DFT results

| compound | space group | system | expt. | theory | remark | surface energy [J/m2] |
|---|---|---|---|---|---|---|
| orthorhombic perovskite BaS$_3$Zr(0 0 1) surface | - | - | - | r2SCAN+rVV10 | - | 0.75 |
| AsNi$_3$(2 2 1) surface | #221 | spin-paired calculation | - | GGA-PBE | - | 1.24 |
| BCsN$_2$Rb$_2$(1 0 1) surface | #139 | another termination | - | r2SCAN+rVV10 | may be polar | 0.47 |
| SrPtSb-type AsBaPt(10-11) surface | - | - | - | r2SCAN meta-GGA | - | 0.64 |
| Ag$_2$Th(10-11) surface | #191 | - | - | GGA-PBE | - | 1.04 |
| BaCuAu | P63/mmc | (0001) surface | - | r2SCAN+rVV10 | - | 0.95 |
| PVZr(0 0 1) surface | #62 | - | - | r2SCAN meta-GGA | - | 2.39 |
| C15 Ir$_2$Sc(3 1 1) surface | #227 | - | - | GGA-PBE | - | 2.03 |
| Ge$_2$PtSnTh$_2$(1 1 0) surface | #44 | - | - | r2SCAN+rVV10 | - | 1.06 |
| Sr2IrB | P-3m1 | (01-11) surface | - | r2SCAN meta-GGA | perhaps lowered by a distortion | 0.81 |
| GePtRh(0 1 0) surface | #62 | - | - | r2SCAN meta-GGA | - | 1.71 |
| Ag$_4$Ba$_2$CsPt(0001) surface | #166 | - | - | r2SCAN meta-GGA | - | 0.32 |
| CaDySi(2 0 1) surface | #62 | - | - | r2SCAN meta-GGA | - | 0.84 |
| CaHf$_2$Pd$_2$(0 0 1) surface | #139 | another termination | - | r2SCAN meta-GGA | - | 1.33 |
| CaIn2S4 | P-3m1 | (0001) surface | - | r2SCAN+rVV10 | - | 0.13 |
| Pd$_2$SiY(1 1 0) surface | #62 | - | - | r2SCAN meta-GGA | - | 1.42 |
| MoS3Cl | C2 | (011) surface | - | r2SCAN+D4 | - | 0.20 |
| Mo$_2$Y(1 1 1) surface | #227 | another termination | - | GGA-PBE | - | 1.90 |
| ordered ZrTa$_{0.5}$Nb$_{0.5}$(0 1 0) surface | #71 | - | - | r2SCAN+rVV10 | - | 1.82 |
| Al$_4$C$_3$NV$_8$(10-10) surface | #164 | - | - | r2SCAN meta-GGA | - | 2.63 |
| Ag(2 1 1) surface | #225 | - | Ag (Fm-3m): mean surface energy 1.14 J/m² | r2SCAN meta-GGA | - | 1.04 |
| LiBaPt | Pnma | (100) surface | - | r2SCAN meta-GGA | - | 0.69 |
| BaGaGe(10-12) surface | #194 | - | - | r2SCAN+rVV10 | - | 0.64 |
| Ca$_6$GaO$_2$Sb(1 0 0) surface | #225 | - | - | r2SCAN meta-GGA | - | 0.89 |